| crystal | space group | case | method | remark | ΔE_sub [eV] |
|---|---|---|---|---|---|
| Sc3S4 | P-1 | O substituting for S (5-fold site), 1 in 16 | DFT (r2SCAN) | - | -1.10 |
| C11b AlCr2 | - | titanium at the chromium position, substituted fraction x = 1/18 | DFT-PBEsol | - | 0.12 |
| fluorite-type In2Au | - | bismuth at the indium position, substituted fraction x = 1/16 | DFT-PBEsol | doubtful | 0.45 |
| MoRu3Al2 intermetallic | P4/mmm, No. 123 | nickel at the aluminum position, substituted fraction x = 1/8 | hybrid DFT (HSE06) | doubtful | 3.02 |
| AgCu4Bi | F-43m | Ni substituting for Cu, 1 in 16 | hybrid DFT (HSE06) | - | 0.35 |
| kesterite-type copper zinc tin selenide | - | antimony at the copper position (site 1 of 2), substituted fraction x = 1/8 | SevenNet-l3i5 (machine-learned potential) | - | 1.39 |
| MgH4O2I2 | C2/m, No. 12 | sulfur at the iodine position, substituted fraction x = 1/6 | DFT-PBEsol | - | 2.30 |
| anti-ReO3 tricopper nitride | - | fluorine at the nitrogen position, substituted fraction x = 1/8 | PET-MAD-S 1.6+D3(BJ) (machine-learned potential) | - | -1.52 |
| Ba2Zn4Ga3Ge | C222 | Cd substituting for Ga (5-fold site), 1 in 9 | hybrid DFT (HSE06) | doubtful | 0.38 |
| Ni2In3 intermetallic | P-3m1, No. 164 | tungsten at the nickel position, substituted fraction x = 1/12 | DFT-PBEsol | doubtful | 2.87 |
| Sr2AgSn5 | I4mm | Ge substituting for Sn (8-fold site), 1 in 20 | rev-vdW-DF2 | doubtful: it includes the strain energy of another functional's geometry | 0.07 |
| niobium vanadium antimonide NbVSb4 | Cm, No. 8 | titanium at the niobium position, substituted fraction x = 1/6 | r2SCAN+SOC | doubtful: it includes the strain energy of another functional's geometry | -0.21 |
| RuPt9Pd2 | P4/mmm | Cu substituting for Pt (site 1 of 4), 1 in 18 | DFT (r2SCAN) | - | -0.19 |
| NbMo5 intermetallic | C2/m, No. 12 | tungsten at the niobium position, substituted fraction x = 1/6 | TM | doubtful: it includes the strain energy of another functional's geometry | 0.23 |
| TiCu2Al intermetallic | Fm-3m, No. 225 | manganese at the aluminum position, substituted fraction x = 1/8 | DFT (r2SCAN) | doubtful: it includes the strain energy of another functional's geometry | 1.01 |
| SrH4O2Cl2 | C2/c, No. 15 | sulfur at the chlorine position, substituted fraction x = 1/8 | rVV10 | - | 3.10 |